We ran r2SCAN meta-GGA on hexagonal Zn₄OF₆ (P6₃mc, #186) and found that its number of 3d electrons per zinc atom in filled states is 9.9, its centre of gravity of the occupied Zn 3d states with respect to the top of the valence band is -4.00 eV, its number of 2p electrons per oxygen atom in filled states is 5.3, its centre of gravity of the occupied O 2p states with respect to the top of the valence band is -2.02 eV, its number of 2p electrons per fluorine atom in filled states is 5.8 and its centre of gravity of the occupied F 2p states with respect to the top of the valence band is -3.52 eV.
We ran r²SCAN+rVV10 shifted to the HSE06 gap on triclinic C₁₀H₁₂CuN₄O₆ (P-1, #2) and found that its n_∞ is 1.69, its ε_inf is 2.86, its real part of the complex refractive index at 589 nm is 1.72, its static electronic birefringence is 0.144, its birefringence (λ = 589 nm) is 0.156 and its Abbe coefficient is 38.
When orthorhombic Ba₄MnRuO₈ (Cmmm, #65) is calculated with HSE06 hybrid DFT, the theoretical smallest direct gap is 1.97 eV.
When orthorhombic Li₃Mg₂NbO₆ (Fddd, #70) is calculated with r²SCAN shifted to the HSE06 gap, the n_∞ is 1.91, the ε_inf is 3.64, the real part of the complex refractive index at 589 nm is 1.94, the static electronic birefringence is 0.020, the birefringence (λ = 589 nm) is 0.020 and the Abbe coefficient is 35.